DFT results

| Formula | Space group | Case | Method | Remark | Result | experimental value |
|---|---|---|---|---|---|---|
| trigonal Al1 Ga1 N1 Sb1 | P3m1 | - | BEEF-vdW | - | density of states within about 0.2 eV of the Fermi energy 0.312 states/eV per atom | - |
| Ti3VCrN5 | R3m | - | WC | - | density of states within about 0.2 eV of the Fermi energy 0.464 states/eV per atom; spin polarisation near the Fermi level -0.77 %; maximum spin magnetic moment on a single atom 2.078 μB | - |
| tetragonal Al3 Co2 | I4/mmm | at 4.5 GPa | hybrid DFT (HSE06) | - | density of states within about 0.2 eV of the Fermi energy 0.193 states/eV per atom; spin polarisation near the Fermi level 39.62 %; maximum spin magnetic moment on a single atom 0.902 μB | - |
| tetragonal Al5 Co4 Ta1 | P4/mmm | +0.5% (001) biaxial strain | HISS | - | density of states within about 0.2 eV of the Fermi energy 0.227 states/eV per atom | - |
| tetragonal Ca1 Ga6 Pt1 | P4/mmm | - | MS-PBEl | - | density of states within about 0.2 eV of the Fermi energy 0.310 states/eV per atom | - |
| tetragonal Ta4 Ti5 | I4/mmm | - | DFT (PBEsol) | - | density of states within about 0.2 eV of the Fermi energy 1.873 states/eV per atom | - |
| LaGe | Cmcm | - | DFT (PBEsol) | - | density of states within about 0.2 eV of the Fermi energy 0.672 states/eV per atom | - |
| tetragonal Co1 La1 P1 Si1 | P4/nmm | - | DFT (PBEsol) | - | density of states within about 0.2 eV of the Fermi energy 0.558 states/eV per atom; spin polarisation near the Fermi level 23.64 %; polycrystalline shear modulus in the Voigt-Reuss-Hill approximation 52.04 GPa; polycrystalline Young's modulus (Hill) 133.2 GPa; elastic stiffness c11 178.7 GPa; elastic stiffness c12 61.67 GPa | - |
| tetragonal Ca2 Ge3 Mg1 Pt4 | P-4m2 | -1% (110) biaxial strain | DFT (r2SCAN) | - | density of states within about 0.2 eV of the Fermi energy 0.507 states/eV per atom; ΔE vs. the undeformed cell -0.478 meV per atom; mean in-plane stress (negative in compression) 0.052 GPa | - |
| rhombohedral Bi1 Ca2 O6 Pb1 | R3 | - | LDA (VWN) | - | density of states within about 0.2 eV of the Fermi energy 0.212 states/eV per atom | - |
| Cu7Ag | Fm-3m | - | r2SCAN+rVV10 | - | density of states within about 0.2 eV of the Fermi energy 0.299 states/eV per atom | - |
| orthorhombic Pd1 Si2 Sr1 | Cmcm | - | rev-vdW-DF2 | - | density of states within about 0.2 eV of the Fermi energy 0.443 states/eV per atom | - |
| rhombohedral C1 Gd2 | R-3m | ε_[0001] = -1%, uniaxial | hybrid DFT (HSE06) | - | density of states within about 0.2 eV of the Fermi energy 0.351 states/eV per atom; spin polarisation near the Fermi level 17.61 %; maximum spin magnetic moment on a single atom 7.179 μB; ΔE vs. the undeformed cell 0.253 meV per atom; uniaxial stress (tension positive) -0.619 GPa | - |
| RuAgCo | Pmm2 | on the lattice of RuIrCo | DFT (LDA) | - | density of states within about 0.2 eV of the Fermi energy 1.332 states/eV per atom; spin polarisation near the Fermi level -44.27 %; maximum spin magnetic moment on a single atom 1.577 μB | - |
| tetragonal ordered Sn0.75Si0.25 | I-42d | - | AM05 | - | density of states within about 0.2 eV of the Fermi energy 0.495 states/eV per atom | - |
| tetragonal Pt8 Zr1 | I4/mmm | - | vdW-DF-cx | - | density of states within about 0.2 eV of the Fermi energy 0.935 states/eV per atom | - |
| monoclinic Ag4 Cu1 Ir3 | P2/m | lattice parameters set to Co3Ag4Cu values | DFT (PBEsol) | - | density of states within about 0.2 eV of the Fermi energy 0.975 states/eV per atom | - |
| cubic Ag1 Al1 Ni1 Ti1 | F-43m | - | DFT (r2SCAN) | - | density of states within about 0.2 eV of the Fermi energy 0.529 states/eV per atom; Fermi-surface average of v_F 2.342 10⁵ m/s | - |
| CaCo5 | P6/mmm | - | DFT (LDA) | - | density of states within about 0.2 eV of the Fermi energy 1.669 states/eV per atom; spin polarisation near the Fermi level -82.16 %; maximum spin magnetic moment on a single atom 1.675 μB | - |
| CoPt | Pnma | - | DFT (r2SCAN) | - | density of states within about 0.2 eV of the Fermi energy 0.626 states/eV per atom; spin polarisation near the Fermi level -57.59 %; polycrystalline shear modulus in the Voigt-Reuss-Hill approximation 76.01 GPa; polycrystalline Young's modulus (Hill) 205.7 GPa; maximum spin magnetic moment on a single atom 2.157 μB; Voigt-Reuss-Hill Poisson ratio ν_VRH 0.353 | CoPt (CuAuI type, P4/mmm): ordered moment = 1.6 μB (for Co, ordered); CoPt (phase not stated): Young's modulus = 196.13 GPa (tempered after quenching, partly ordered) |
| MgBiSeS | R3m | - | WC | - | density of states within about 0.2 eV of the Fermi energy 0.361 states/eV per atom; Fermi-surface average of v_F 5.774 10⁵ m/s | - |
| hexagonal Ga1 Rh1 Zr1 | P6_3/mmc | - | WC | - | density of states within about 0.2 eV of the Fermi energy 0.664 states/eV per atom | - |
| 2H-NbS2 | - | (0001) plane strained biaxially by +2.25%, remaining dimensions unchanged | GFN1-xTB (tight binding) | doubtful: it relaxed to a cell whose proportions differ from the given one's by over 8% | density of states within about 0.2 eV of the Fermi energy 1.514 states/eV per atom; ΔE vs. the undeformed cell 8.367 meV per atom; mean in-plane stress (negative in compression) 3.197 GPa | - |
| tetragonal In1 La2 Mg1 Ni1 | P4/mmm | shear strain of +1.5% between the [110] and [001] directions | hybrid DFT (HSE06) | - | density of states within about 0.2 eV of the Fermi energy 0.618 states/eV per atom; ΔE vs. the undeformed cell 0.491 meV per atom; σ_shear 0.369 GPa | - |